{"formula": "GaAl3N4", "sg": "Pm", "case": "(011) surface, ending in GaAlN2 over Al2N2, from the bulk band edges", "xc": "HSE06", "valence band maximum below the vacuum level [eV]": 6.61}
{"formula": "α-Al2O3", "sg": "R-3c", "case": "La on Al's site next to Ti on Al's site", "xc": "r²SCAN", "E(+2/+3) - E_VBM [eV]": -0.50, "E(+1/+2) - E_VBM [eV]": -0.09, "E(0/+1) - E_VBM [eV]": 3.80, "E(-1/0) - E_VBM [eV]": 5.34, "E(-2/-1) - E_VBM [eV]": 7.08}